Crystal	Case	Method	Remark	Result
a-InGaZnO4 at a low density of 4.75 g/cm³	O atom (bonded to 1 In and 2 Zn; 3.63 Å from the defect) at an O vacancy holding two H (charge +2; as one H on metal and a hydroxyl; the missing O was bonded to 1 In, 1 Ga and 1 Zn; nearest metals Ga at 1.8 Å, In at 2.1 Å, Zn at 2.6 Å, Ga at 3.1 Å and Zn at 3.8 Å)	r2SCAN	not checked against measurements; a learned potential made the glass; without the cell's charged background, about 0.2 eV higher per unit of positive charge; with the core hole its sign may differ	initial-state O 1s binding-energy shift (relative to its element's mean in the defect-free film) -0.29 eV; initial-state O 1s binding-energy shift (relative to the same atom without the defect) 0.34 eV
an O vacancy with added Cl near the interface of amorphous HfO2 on amorphous In2O3	2.4 Å into the amorphous In2O3 from interface 1	HSE06	one site in one model	net spin moment (charge state +3) 0.00 μB; length of the Cl atom's shortest bond, to O (charge state +3) 1.63 Å; intrinsic atomic orbital (IAO) charge of the Cl atom (charge state +3) 0.45 e
gaseous Mo(NtBu)2Me	name: bis(tert-butylimido)(methyl)molybdenum	ωB97M-V//ωB97X-D3(BJ)	not checked against measurements; a ground state's spin is unsure	adiabatic electron affinity 1.26 eV; anion vertical detachment energy 1.36 eV
gaseous VO(NH2)2	name: diamidooxovanadium	binary-encounter-Bethe (BEB) theory on Hartree-Fock orbitals with an ωB97M-V threshold	not checked against measurements; its ionization threshold is unsure; Hartree-Fock's electronic state may differ from DFT's	electron-impact ionization rate coefficient (Maxwellian electrons, kT = 2 eV) 2.6e-16 m³/s; electron-impact ionization rate coefficient (Maxwellian electrons, kT = 3 eV) 1.9e-15 m³/s; electron-impact ionization rate coefficient (Maxwellian electrons, kT = 5 eV) 1.2e-14 m³/s; electron-impact ionization rate coefficient (Maxwellian electrons, kT = 10 eV) 6.2e-14 m³/s